crystal	symmetry	system	method	remark	result
hydroxylated monoclinic ZrO2(001) with 7.5 μ-OH per nm², after adsorbing 3.7 HCl/nm²	-	removal of one surface atom as H2O(g), cell area 1.07 nm²	r2SCAN+rVV10	not checked against measurements; an upper bound	lowest-energy removal cost among the sites examined, any ligands taken off the surface 1.62 eV
cobalt (Co)	P6_3/mmc	(0001) equi-biaxial tensile straining with free Poisson relaxation perpendicular to the plane	PBEsol	-	magnetic moment per 2-atom unit cell, biaxially strained by 10% 3.32 μB; magnetic moment per 2-atom unit cell, biaxially strained by 12% 3.37 μB; magnetic moment per 2-atom unit cell, biaxially strained by 14% 3.43 μB; magnetic moment per 2-atom unit cell, biaxially strained by 16% 3.48 μB